First-principles data

At the r2SCAN, initial state alone level, TaW5O18(NO2) (space group Cm) (element: O) shows an average O 1s binding energy in the initial-state approximation of 527.81 eV and a largest initial-state O 1s core-level shift between any two sites of 7.56 eV.